Q: What does DD-RSH-CAM give for tetragonal dicalcium stannate (space group I4/mmm) (16 GPa)?
A: The calculated min. direct gap is 7.358 eV.
In the lab, Ca2SnO4 (Pbam) at ambient pressure shows a band gap of 5.05 eV.

Q: What does DFT-r2SCAN give for orthorhombic FeInSi₂ (space group Cmcm)?
A: The V/N is 15 Å^3/atom.

Q: What does rSCAN give for tetragonal MgPb₄SSe₄ (space group I4/m) (remark: doubtful: it includes the strain energy of another functional's geometry)?
A: The formation enthalpy is -0.8 eV/atom.

Q: What does rev-vdW-DF2 give for tetragonal Pb₂CdSSe₂ (space group I4mm)?
A: The calculated E_g is 0.0 eV.

Task: estimate the DFT-PBEsol result for orthorhombic copper vanadium selenide (space group Imm2).
Answer: formation enthalpy -0.3 eV/atom

Q: What does DFT-r2SCAN give for monoclinic ordered In₀.₅Ga₁.₅O₃ (space group Cm) (remark: doubtful)?
A: The m_h* (harmonic average over directions) is 1.627 m0.

Q: What does DFT-HSE06 give for Mn2SSe2 (space group R-3m)?
A: The maximum site-projected spin moment is 4.155 μ_B.

Task: estimate the MACE-MPA-0 (machine-learned potential) result for tetragonal NpCuSbO (space group P4/nmm).
Answer: G_H 30.01 GPa, VRH-averaged elastic modulus E 80.39 GPa, elastic stiffness c11 133.4 GPa, elastic stiffness c12 67.37 GPa, elastic stiffness c13 67.26 GPa and elastic stiffness c33 93.84 GPa

Task: estimate the optB88-vdW result for orthorhombic Nb₆MoCo (space group Pmmm).
Answer: electronic density of states near the Fermi level (within about 0.2 eV) 0.798 states/eV per atom

Q: What does DFT-PBEsol give for Pb3STeSe (space group C2/m) (+2.4% biaxial strain in the (100) plane) (remark: doubtful: the gap is so narrow that the bands may be crossed or inverted)?
A: The calculated min. direct gap is 0.350 eV.

Q: What does DFT-r2SCAN give for triclinic CuAgAl₂Te₄ (space group P1) (+3% biaxial strain in (001), no Poisson relaxation)?
A: The energy relative to the unstrained structure is 17.06 meV atom⁻¹ and the mean biaxial stress (tension positive) is 2.940 GPa.

Q: What does DFT-PBEsol give for Al5N3Sb2 (space group I4/mmm)?
A: The V/N is 15 Å^3/atom.